Calculated properties

Tl₂Pt(110) slab [I4/mcm, tetragonal]; r2SCAN+rVV10; work function Φ: 3.9 eV
Fe3Te4 [Fd-3m], (111) surface; DFT (r2SCAN); work function Φ: 5.2 eV
AlBaC(01-15) slab [R-3m, rhombohedral]; r2SCAN+rVV10; work function Φ: 2.6 eV
L21 MnFe₂Si(331) slab; DFT (r2SCAN); work function Φ: 4.2 eV
Pb₃AgBa₃(10-1) slab [C2/m, monoclinic]; DFT (r2SCAN); work function Φ: 2.6 eV
Tl₂Zr₃B₄(0001) slab [P-6m2, hexagonal]; DFT (r2SCAN); work function Φ: 4.3 eV
Hf2N2Te [P-3m1], (0001) surface; DFT (PBEsol); work function Φ: 4.9 eV
NiTaB₂(150) slab [Cmcm, orthorhombic], non-spin-polarized; DFT (PBEsol); work function Φ: 4.7 eV